Formula	Symmetry	System	Theory	Remark	Result
ordered Cd0.25Hg0.75S	P-43m	-	HISS	-	computed smallest direct gap 1.237 eV; hole mass (harmonic mean over directions) 0.246 m_e
Ga5IrZr	P4/mmm	(001) biaxial strain, ε = +2%	LDA	-	density of states within about 0.2 eV of the Fermi level 0.419 states/eV per atom
AuCu4Ag2In2	C2/m	-	HSE06	-	density of states within about 0.2 eV of the Fermi level 0.233 states/eV per atom
C6FI2N3O6	C2	-	HISS	doubtful	mean electron effective mass 7.30 m_e
V2Ni2O7	C2/c	-	HSE06	not the ground state	formation energy -2.11 eV/atom
Sn8PtNi7	P-3m1	-	WC	-	density of states within about 0.4 eV of the Fermi level 0.465 states/eV per atom
In6Sr4O12S	I-43m	-	SevenNet-l3i5 (machine-learned potential)	-	lowest optical phonon at the zone centre (negative if imaginary) 48.07 cm⁻¹
Cu3W	Immm	-	PBEsol	-	volume 12.4 Å³/atom
Sn2CdMg3O6	P4mm	-	TASK	-	hole mass (harmonic mean over directions) 1.319 m_e
CSe2	P42/mnm	3 GPa	HSE06+D3	doubtful	hole mass (harmonic mean over directions) 0.538 m_e
SiSn	I-4	-	vdW-DF	-	computed band gap 0.58 eV
GaMo2C	C2/m	-	r²SCAN	-	shortest distance from Mo to another atom 2.093 Å
ZnCN2	P63/mmc	-	PET-OMat-S (machine-learned potential)	-	shear modulus (Hill average) 31.94 GPa; Young's modulus (Hill average) 86.58 GPa; elastic constant C11 126.7 GPa; elastic constant C12 53.37 GPa; elastic constant C13 70.01 GPa; elastic constant C33 358.1 GPa
gamma′-AlCu3	-	-	SevenNet-0 (machine-learned potential)	-	volume 12.4 Å³/atom
KUCuTe3	Cmcm	-	MACE-MPA-0 (machine-learned potential)	-	formation energy -0.73 eV/atom
SrPdCu4	P-6m2	+1.5% biaxial strain in the (0001) plane, other dimensions held	BLYP	doubtful: the k-mesh, or the interpolation on it, may be too coarse	density of states within about 0.2 eV of the Fermi level 0.292 states/eV per atom